Within r2SCAN, Y4W2Al3C3 (space group C2/c) is found to have a DOS(EF) (with SOC) of 0.45 per eV per atom and a cohesive energy including spin-orbit coupling of 5.83 eV/atom.